According to RPBE//rev-vdW-DF2, NH$_3$ on NH-precovered Rh(211) (9.4 NH/nm²) (supercell area of 1.07 nm²) (remark: the same calculation in rev-vdW-DF2 missed its lab check on clean surfaces) has an adsorption energy (negative if bound) of -0.20 eV.

At the ωB97M(2) with measured sublimation enthalpies level, the reaction Ir(hfac)(CO)2(g) + 4 H2O(g) → Ir(s) + CF3CHO(g) + 2 CO2(g) + 3 CO(g) + 5/2 H2(g) + 3 HF(g) (hfac: hexafluoroacetylacetonate) (remark: the same calculation in ωB97M-V missed its lab check) shows a reaction enthalpy at 298 K of 2.06 eV.